First-principles data

Formula	System	Theory	Smallest bonded Ga–N distance [Å]	Longest Ga–N bond length [Å]
GaN(101̄0) (clean surface)	surface Ga atom (bonded to 3 N; 0.3 Å below the surface's top heavy atom; one of 6 alike)	r2SCAN+rVV10	1.81	1.90